BaSr₂Pt₃H₁₂ in C2/c was studied in r2SCAN+rVV10, where its dn_avg/dP equals 21.79 10⁻³ per GPa, its maximum stress-optic coefficient equals 19.25 per TPa, its maximum acousto-optical figure of merit n⁶p²/(ρv³) for longitudinal sound waves equals 42.20 10⁻¹⁵ s³/kg and its largest Brillouin scattering figure of merit n⁷p²/ρv equals 554.3 10⁻⁹ m² s/kg.
Within r²SCAN, CaSc2O4 in Pnma is found to have a dn_avg/dP of 1.07 10⁻³ per GPa, a maximum stress-optic coefficient of 1.48 per TPa, a maximum acousto-optical figure of merit n⁶p²/(ρv³) for longitudinal sound waves of 0.16 10⁻¹⁵ s³/kg and a largest Brillouin scattering figure of merit n⁷p²/ρv of 20.8 10⁻⁹ m² s/kg.